DFT results

formula; space group; system; method; remark; result
amorphous SiO2 with 4.1 OH per nm²; -; reaction O-H* + MoOF4 → O-MoOF3* + HF, 1.45 nm² cell; optB88-vdW//r2SCAN+rVV10; "r2SCAN+rVV10 missed its lab check on barriers; one patch of a glass that a learned potential made; the slab has a lower form"; "activation barrier relative to the adsorbed state 0.44 eV; saddle-point energy relative to the isolated reactants -0.54 eV"
Ga2O3 in the amorphous state; -; "O atom (bonded to 3 Ga; 2.73 Å from the defect) at interstitial H (charge -1; as a hydroxyl; nearest metals Ga at 2.4 Å, Ga at 2.7 Å, Ga at 3.6 Å, Ga at 3.7 Å and Ga at 3.7 Å)"; HSE06 on r2SCAN geometries; "such values missed their lab check; a learned potential made the glass; metals trap two of the electrons, and in HSE06 such forms are almost never as stable as charge +1"; ¹⁷O quadrupolar coupling constant C_Q 5.96 MHz
amorphous HfO2 with 6.7 OH/nm²; -; reaction WCl5 → WCl4* + Cl*, 1.19 nm² periodic slab model; optB88-vdW//r2SCAN+rVV10; "r2SCAN+rVV10 missed its lab check on barriers; a higher saddle may lie on the way; includes a rearrangement of the surface; one patch of a glass that a learned potential made; other bonds change too"; activation barrier relative to the adsorbed state 0.37 eV
Al-doped Mo(111) (one substitutional dopant, site 5.2 Å below the surface); -; -; BEEF-vdW on rescaled rev-vdW-DF2 geometries; the same calculation in rev-vdW-DF2 missed its lab check on pure metals; E_f(Al_Mo) with respect to solid Al and Mo -0.13 eV
clean (110) surface of tungsten; -; "reaction Mo(CO)6 → Mo(CO)5* + CO* at a full inhibitor layer of butylphosphonic acid (bound by BuPO3H2 → PC4H10O3* + ½ H2; 5.4 per nm²), 1.48 nm² periodic slab model"; r2SCAN+rVV10; "not checked against measurements; a structure isn't fully relaxed; an inhibitor lifts off the surface, over an unknown barrier; from a constrained structure, not a true saddle; includes a rearrangement of the surface; the inhibitors move aside, over an unknown barrier"; "saddle-point energy relative to the isolated reactants 4.88 eV; activation barrier relative to the adsorbed state 5.43 eV; TS energy on the inhibited surface relative to that on the uninhibited surface, each at its best site 10.48 eV"
CH2C(C)CHC(ads) → CH2CCHC(ads) + C(ads) on Ru(0001); -; -; harmonic transition-state theory on rev-vdW-DF2; this method missed its lab check on barriers; "log10 k_f(200 °C) in s⁻¹ -1.7; log10 k_f(300 °C) in s⁻¹ 0.9; log10 k_f(400 °C) in s⁻¹ 2.8; log₁₀(k_−1/s⁻¹), reverse step, per site with θ = 1 for each reacting adsorbate, T = 300 °C 1.5"
c-indium oxide; -; vacancy–F defect pair (Vac_In–F_O), charge state -2, at the In site with 6 O neighbors at 2.18 Å; DFT-r2SCAN; -; "O Bader charge (mean of 2 atoms, 2.5 Å from defect centre) -1.25 e; In Bader charge (mean of 2 atoms, 2.6 Å from defect centre) 1.94 e; O Bader charge (mean of 2 atoms, 2.9 Å from defect centre) -1.25 e; QTAIM charge of a single In atom 2.9 Å away from the defect centre 1.95 e; QTAIM charge of a single O atom 3.2 Å away from the defect centre -1.29 e; QTAIM charge of a single O atom 3.3 Å away from the defect centre -1.29 e"
aqueous cleavage of the Si-Si bond of SiH2-SiH2 in the ring SiH2(SiH2)5 (a cluster model of amorphous silicon) by water; -; microsolvated by 3 additional waters, in pure water, associative channel; B3LYP-D4/C-PCM; this method missed its lab check; free energy rise between the two structures that determine the ωB97M-V barrier (25 °C) 148.2 kJ mol⁻¹
interstitial O at the (103)[010] symmetric tilt grain boundary in C11b MoSi2; -; one impurity atom per 0.99 nm²; DFT-PBEsol; not checked against measurements; Rice-Wang ΔW_sep per solute, most favorable free-surface site on either side of the fracture (< 0 embrittling) -3.23 eV
clean a-InGaZnO4 slab; -; "surface O atom (bonded to H, Ga and In; donating an H bond to O; 0.3 Å below the adsorbate-free surface's top heavy atom) beside reacted HCl (split into Cl (on Zn) and H (on O)), adsorbate coverage of 0.86 per nm²"; HSE06 ΔSCF on r2SCAN+rVV10 geometries; "its lab check passed, but had no case like this; one small patch, and a learned potential made the glass; other products may be lower"; "O 1s core-level binding energy (CLBE, from the surface's pre-adsorption vacuum level, aligned to one measured peak) 538.39 eV; O 1s binding energy shift relative to the substrate peak 2.34 eV"
amorphous TiO2 with 4.1 OH per nm²; -; reaction Si(nPr)(OMe)3 → Si(nPr)(OMe)2* + OMe* (Si(nPr)(OMe)3 = trimethoxy(propyl)silane), 1.46 nm² cell; optB88-vdW//r2SCAN+rVV10; "r2SCAN+rVV10 missed its lab check on barriers; one patch of a glass that a learned potential made"; "activation barrier relative to the adsorbed state 0.34 eV; saddle-point energy relative to the isolated reactants -1.15 eV"
hydroxylated α-Al2O3(0001) surface with 15.3 bridging OH groups per nm²; -; ordered monolayer of the silanetriol C18H40O3Si (O-H* + R-Si(OH)3 → O-Si(OH)2R* + H2O, R = octadecyl); r2SCAN+rVV10 on rev-vdW-DF2 geometries; "not checked against measurements; the silanes aren't cross-linked; a small difference, which magnifies errors"; ΔE per added molecule (3.41 → 5.11 molecules/nm², ΔE < 0 favorable) -0.4 eV
gas-phase reaction Ir(allyl)(chd) + NH3 → Ir(NH2)(chd) + propene; -; chd: 1,3-cyclohexadiene; r2SCAN-D4//PBE0-D3(BJ); not checked against measurements; ΔH_rxn at 298 K 42.0 kJ mol⁻¹
gaseous CuS⁻; -; singlet, anion of: copper monosulfide; ωB97X-D3(BJ); -; "Cu Hirshfeld charge -0.10 e; S Hirshfeld charge -0.90 e"
a-InGaZnO (In:Ga:Zn = 1:1:4); -; "O atom (bonded to 1 Ga and 3 Zn; 3.69 Å from the defect) at an O vacancy (charge 0; the missing O was bonded to 1 In, 1 Ga and 1 Zn; nearest metals In at 1.9 Å, Zn at 2.0 Å, Ga at 2.0 Å, Zn at 3.2 Å and Zn at 3.3 Å)"; HSE06 on r2SCAN geometries; "such values missed their lab check; a learned potential made the glass; it may ionize in a larger cell; the sign means little, as η is near 1"; ¹⁷O quadrupolar coupling constant C_Q 2.39 MHz
zinc blende GaN with Zn on 8.33% of the cation sites and Ti on 8.33% of the cation sites; -; stress-free, one quasi-random Ga40Zn4Ti4N48 cell; DFT-r2SCAN; not checked against measurements; lattice constant a 4.515 Å
pristine copper (111) substrate; -; Hf atom (bonded to 4 O, and to 2 Cu of the surface) of intact adsorbed Hf(OMe)4, adsorbate coverage of 1.14 per nm²; PBEsol ΔSCF on r2SCAN+rVV10 geometries; "not checked against measurements; less sure for a transition metal in a compound"; core-level Hf 4f7/2 binding-energy shift (relative to Hf bonded to 4 O in gaseous Hf(OMe)4, after adding the adsorbate-free surface's work function) -0.73 eV
polar orthorhombic (Pca21) HfO2 with Be on 3.12% of the cation sites and compensating vacancies on 1.56% of the O sites; -; stress-free, one quasi-random Hf31BeO63 cell; DFT-r2SCAN; not checked against measurements; "lattice constant a 5.248 Å; b-axis lattice constant 5.045 Å; c-axis length 5.049 Å"
elementary step *CH2NH → *CHNH + *H on the Ni/Si-terminated (010) facet of NiSi in the cell setting with b < a < c; -; -; harmonic transition-state theory on RPBE//rev-vdW-DF2; -; "log10 k_f(200 °C) in s⁻¹ 3.4; log10 k_f(300 °C) in s⁻¹ 5.2; log10 k_f(400 °C) in s⁻¹ 6.4; log₁₀(k_−1/s⁻¹), reverse step, per site with θ = 1 for each reacting adsorbate, T = 300 °C 7.0; log10 of the reactive sticking coefficient at 300 °C 0.0"
H at the Σ5 (001) twist grain boundary in fcc Rh; -; interstitial, 2.77 solute atoms per nm²; PBEsol + Landauer transport; "the same calculation in r2SCAN missed its lab check on pure metals' clean boundaries; may not be converged"; "excess specific resistance relative to the clean boundary 0.019 fΩ m²; area-specific resistance 0.440 fΩ m²; electron reflection coefficient R (mean) 51.0 %; Landauer conductance per unit area 1.158 ×10¹⁵ S/m²"
Si-terminated bare CoSi2(111) surface (outermost trilayer Si-Co-Si); -; "surface Si atom (bonded to 3 Co, and to N of the adsorbate; 0.1 Å above the adsorbate-free surface's top heavy atom) beside intact adsorbed ZrCp(NMe2)3, adsorbate coverage of 0.91 per nm²"; RPBE ΔSCF on r2SCAN+rVV10 geometries; its lab check passed, but had no case like this; "BE(Si 2p3/2) relative to the Fermi edge with single-line experimental calibration 99.47 eV; Si 2p3/2 binding energy shift relative to the substrate peak -0.03 eV"
orthorhombic TaRhP; Pnma, #62; r2SCAN cell and atomic positions, with c > a > b; r2SCAN + Boltzmann transport with a constant mean free path; this method missed its lab check; "ordinary R_H at 295 K (H ∥ a, low-field limit, negative if electron-like) -0.281 ×10⁻¹⁰ m³/C; ordinary R_H at 295 K (H ∥ b, low-field limit, negative if electron-like) -5.19 ×10⁻¹⁰ m³/C; low-field ordinary Hall coeff. (295 K, B ∥ c, n-type negative) -3.84 ×10⁻¹⁰ m³/C; orientationally averaged weak-field ordinary Hall coefficient at 295 K -3.10 ×10⁻¹⁰ m³/C"
B2H6 on clean Ni(111); -; coverage 1.20 per nm², reacted: split into B2H5 (on Ni) and H (on Ni), 2 B-H bonds opened; RPBE; "the same calculation in r2SCAN+rVV10 missed its lab check; other products may be lower"; reactive chemisorption energy, gas-phase reference (negative = exothermic) -1.34 eV
reaction Ti(N(CH3)2)2(NH2)* → Ti(N(CH3)2)2* + NH2* on N/Ti-terminated TiN(100); -; -; RPBE//rev-vdW-DF2; this method puts whole depositions too far uphill; reaction energy relative to isolated adsorbed species, without coadsorbate interactions 0.87 eV